First-principles data

We ran DD-RSH-CAM on a substitutional Nb impurity (NbGe) in germanium (Ge) (remark: an unsure finite-size correction; spin-orbit coupling matters here, and is left out; less sure for a partly filled d or f shell; a charge may not be stable; this method missed its lab check) and found that its transition level above valence band (+1/0) is 0.08 eV, its transition level below conduction band (+1/0) is 0.63 eV, its transition level above valence band (0/-1) is 0.37 eV, its transition level below conduction band (0/-1) is 0.34 eV, its transition level above valence band (-1/-2) is 0.58 eV and its transition level below conduction band (-1/-2) is 0.13 eV.
When the reaction CH3C* + O* → CH2C* + OH* on Rh(211) is calculated with rev-vdW-DF2 (remark: not checked against measurements), the reaction energy (each species adsorbed separately) is -0.16 eV.
When an N atom (bonded to 6 Ti at 2.08 to 2.16 Å; 3.0 Å from the defect's centre; 2.2 Å into the electrode from the electrode's outer plane) at an N vacancy (4.3 Å into the electrode from the electrode's outer plane) in a stack of TiN(001)/a-HfO$_{2}$/TiN(001) MIM structure with 5.2 added oxygen atoms per nm² is calculated with r2SCAN ΔSCF (remark: atoms' shifts narrowly missed their lab check; one small model of the interface; the stack has a lower, rebuilt form; includes a wider rearrangement of the stack), the core-level N 1s binding energy (from the Fermi level, calibrated to one measured line) is 397.22 eV and the core-level N 1s binding-energy shift (relative to the mean line inside the electrode without the defect) is -0.07 eV.
We ran rev-vdW-DF2 on r2SCAN+rVV10 geometries on one He atom in hydrogenated amorphous carbon (a-C:H) with 36% H (modelled as C96H54) (at one cell's lowest site, centred 2.77 Å from the nearest atom of the undisturbed glass, closest contact He to H 2.77 Å) (remark: not checked against measurements; the glass is a bond-switching model) and found that its solution energy (from the free gas, negative if bound) is -0.06 eV.
When an O atom (bonded to 1 In and 2 Ga; 3.54 Å from the defect) at interstitial H (charge +1; as a hydroxyl; nearest metals Ga at 2.5 Å, Ga at 2.5 Å, Ga at 2.7 Å, Ga at 2.7 Å and Ga at 2.8 Å) in In-Ga-Zn oxide (amorphous, 1:4:1 metal atomic ratio) is calculated with LAK on r2SCAN geometries (remark: such values missed their lab check; a learned potential made the glass), the quadrupole coupling C_Q of ¹⁷O is 5.15 MHz.
We ran rev-vdW-DF2 on SiBr3Cl adsorbed on Si-terminated ZrSi2(021) (axes c < a < b) (remark: this method missed its lab check on binding energies) and found that its harmonic free energy of adsorption at 10 Pa (200 °C) is 0.82 eV, its harmonic free energy of adsorption at 10 Pa (300 °C) is 1.08 eV and its harmonic free energy of adsorption at 10 Pa (400 °C) is 1.34 eV.
We ran HSE06 (partly with r2SCAN force constants) + T-matrix and Boltzmann transport on a vanadium-for-Ge substitution in zinc-blende Ge$_{0.5}$Si$_{0.5}$ (ordered configuration, -1 charge state, 2 unpaired spins, carrier scattering excluded, defect density 1e20 cm⁻³) (remark: the same calculation in r2SCAN missed its lab check on dopants that give free carriers; leaves out scattering by the defect's spin or reorientation; from a small supercell, whose images affect the defect strongly; the real, disordered material conducts heat much less well) and found that its lattice thermal conductivity at 300 K (free paths limited by boundaries to 20 nm) is 8.14 W/(m K), its lattice thermal conductivity at 300 K (free paths limited by boundaries to 100 nm) is 17.1 W/(m K) and its lattice thermal conductivity at 300 K (free paths limited by boundaries to 1000 nm) is 31.6 W/(m K).
When a N-for-O substitution (NO) in monoclinic hafnium oxide (C1-symmetric defect at the 3-fold O site, q = +4) is calculated with RPBE at r2SCAN's lattice, the mean distance from N to 2 O neighbours (for the defect's N) is 1.374 Å.
When CH3CN adsorbed on Al/Co-terminated CoAl(110) is calculated with RPBE//rev-vdW-DF2 (remark: the same calculation in rev-vdW-DF2 missed its lab check on binding energies), the harmonic free energy of adsorption at 10 Pa (200 °C) is 0.12 eV, the harmonic free energy of adsorption at 10 Pa (300 °C) is 0.38 eV and the harmonic free energy of adsorption at 10 Pa (400 °C) is 0.64 eV.
We ran HSE06 ΔSCF on r2SCAN geometries on Al on C's site next to O on C's site in C [Fd-3m] (charge +1, atom: O with 3 C at 1.62 Å and 1 Al at 1.75 Å, part of the defect) (remark: such values missed their lab check) and found that its core-level O 1s binding-energy shift (relative to interstitial O at charge 0) is 3.91 eV.
We ran r2SCAN-D4/SMD//B3LYP-D4 on H$_{3}$PO$_{4}$-assisted hydrolysis of the Si–O bond in the SiO$_{2}$ cluster model Si(OH)$_{3}$-OSiH$_{3}$ in aqueous solution (3 additional explicit water molecules, 1 M etchant, associative mechanism) (remark: this method missed its lab check) and found that its Gibbs energy of the reactant complex relative to the separated reactants (25 °C) is 4.5 kJ/mol, its Gibbs energy of the first transition state relative to the separated reactants (Si-O forms, 25 °C) is 59.2 kJ/mol, its Gibbs energy of the first intermediate relative to the separated reactants (adduct, 25 °C) is 57.2 kJ/mol, its Gibbs energy of the second transition state relative to the separated reactants (H transfer, 25 °C) is 59.7 kJ/mol, its Gibbs energy of the second intermediate relative to the separated reactants (adduct, 25 °C) is 61.3 kJ/mol and its Gibbs energy of the third intermediate relative to the separated reactants (adduct, 25 °C) is 73.7 kJ/mol.
When rutile TiO2 with 2 Al for Ti and 1 O vacancy in 16 formula units (lowest arrangement found, (110) film at -1% biaxial strain, space group Fmm2, the ideal rutile cell's axes a ≤ b) is calculated with PBEsol (remark: not checked against measurements; the rutile cell can't hold a distortion that may lower it; for one orientation of the dopants), the lattice constant a is 4.575 Å, the lattice constant b is 4.575 Å, the lattice constant c is 2.904 Å, the volume per formula unit is 30.36 Å³ and the largest deviation of a cell angle from 90° is 2.1 degrees.